Simulation summary

At the r2SCAN+rVV10 level, Si DB with N_2O backbonding near the Si2N2O/Si(001) interface (3.4 Å into the amorphous Si2N2O from interface 2, total charge 0, reaction: Si• + HF → Si-F + H) (remark: one path at one site in one model; the released atom ends up bonded, not free; an end point may not be fully relaxed; more than one step, with one saddle converged; not checked against measurements) shows an ETS − E(DB⁰) − E(HF, gas) of 0.88 eV.